Computed values

Task: estimate the DFT-r2SCAN result for Si-site Y in α-Si3N4 [#159] (substitutional on Wyckoff letter c (multiplicity 6), nitrogen coordination number 4, mean neighbour distance 1.74 Å).
Answer: Bader charge on Y for defect charge state q = -3 2.02 e